Calculated properties

## Ba8Sr7Rh(O2)16 in P1, (11-1) surface
r2SCAN meta-GGA results
γ_surf: 0.38 J m⁻²